1. FeCo2Sn3 [Pmma]: r2SCAN volume 17.5 Å³ per atom
2. ZrMo4 [I4/m]: r2SCAN states at the Fermi level per eV per atom of its element (Zr 4d) 0.43, states at the Fermi level per eV per atom of its element (Mo 4d) 0.44
3. Y6C2N [C2/m]: r²SCAN+rVV10 elastic constant (C44) 31.1 GPa, elastic constant (C55) 64.0 GPa, elastic constant (C66) 49.3 GPa, elastic constant (C15) -5.2 GPa, elastic constant (C25) 12.2 GPa, elastic constant (C35) 12.5 GPa
4. La2CuAlSe5 [Cmc21]: r2SCAN mean electron effective mass 0.91 electron masses